Calculated properties

the gas-phase dissociation PH2(OEt) → PH2 + OEt; ωB97M-V//ωB97X-D3(BJ) (remark: not checked against measurements; a structure keeps a stray imaginary mode); bond dissociation energy at 0 K 3.37 eV
gas-phase dissociation SeH(OtBu) → SeH + OtBu; CCSD(T)//ωB97X-D3(BJ) (remark: not checked against measurements); bond dissociation energy at 0 K 2.27 eV
the gas-phase dissociation Zr(NEt2)4 → Zr(NEt2)3 + NEt2; PBE0-D3(BJ)//ωB97X-D3(BJ) (remark: not checked against measurements); bond dissociation energy at 0 K 3.64 eV
the gas-phase dissociation ZnCp → Zn + Cp; PBE0-D3(BJ)//ωB97X-D3(BJ) (remark: not checked against measurements); bond dissociation energy at 0 K 0.71 eV
removal of OH from gaseous La(OH)₂ to leave La(OH); PBE0-D3(BJ)//ωB97X-D3(BJ) (remark: not checked against measurements); bond dissociation energy at 0 K 5.12 eV
gas-phase dissociation ZrCl(OEt) → ZrCl + OEt; CCSD(T)//ωB97X-D3(BJ) (remark: not checked against measurements; a ground state's spin is unsure; a structure keeps a stray imaginary mode); bond dissociation energy at 0 K 5.45 eV
Co(CO)₂ + H channel of gas-phase CoH(CO)₂ dissociation; PBE0-D3(BJ)//ωB97X-D3(BJ) (remark: not checked against measurements; the double hybrid and the other functionals disagree); bond dissociation energy at 0 K 2.16 eV
the gas-phase dissociation TaCl4(NSi2H6) → TaCl4 + NSi2H6; ωB97M-V//ωB97X-D3(BJ) (remark: not checked against measurements); bond dissociation energy at 0 K 3.82 eV